one excess H₂O, molecular or hydrolysed into two hydroxyls, in a-GaZnO (Ga:Zn = 1:1), charge 0, as two hydroxyls, with O bonded to Zn at 2.01 Å, Zn at 2.04 Å, Zn at 2.07 Å, and O bonded to Zn at 1.95 Å, Zn at 1.97 Å, Zn at 2.15 Å / r2SCAN (remark: a learned potential made the glass) / highest local vibrational mode frequency of the defect (harmonic, frozen host) 3740 1/cm / average Bader charge of those O atoms -1.25 e